compound; case; method; remark; standard Gibbs energy change (ΔG°, 25 °C) [kJ/mol]
aqueous conversion of [Y(HO2)3(H2O)3] (roughly capped square antiprismatic, singlet, ligand bound by 3 O and 3 OH, protonated at coordinated O ×3) to [Y(HO2)3(H2O)3] (dodecahedral, singlet, ligand bound by 3 O and 2 OH, protonated at O and coordinated O ×2); ligand, in any protonation state: peroxide; ωB97M-V/SMD//B3LYP-D4 with no outer waters; not checked against measurements; 15.5
the aqueous conversion of [Al(H2P2O7)(H2O)5]⁺ (octahedral, singlet, ligand bound by 1 phosphoryl O, protonated at phosphoryl O ×2) to [Al(H2P2O7)(H2O)4]⁺ (octahedral, singlet, ligand bound by 2 phosphoryl O, protonated at phosphoryl O ×2); "balanced by liquid water; ligand, in any protonation state: pyrophosphate"; r2SCAN-D4/SMD//B3LYP-D4 with no outer waters; not checked against measurements; -14.3
aqueous conversion of [Ba(HO2)(H2O)8]⁺ (capped square antiprismatic, singlet, ligand bound by 1 O, protonated at O) to [Ba(HO2)(H2O)6]⁺ (square antiprismatic, singlet, ligand bound by 1 O and 1 OH, protonated at coordinated O); "balanced by liquid water; ligand, in any protonation state: peroxide"; ωB97M-V/SMD//B3LYP-D4 with no outer waters; not checked against measurements; -18.9
the aqueous conversion of [Ga(C4H2O4)(H2O)4]⁺ (octahedral, singlet, ligand bound by 2 carboxyl O) to [Ga(C4H2O4)(H2O)5]⁺ (octahedral, singlet, ligand bound by 1 carboxyl O); "balanced by liquid water; ligand, in any protonation state: maleate"; LC-ωPBE-D3(BJ)/SMD//B3LYP-D4 with no outer waters; not checked against measurements; 9.1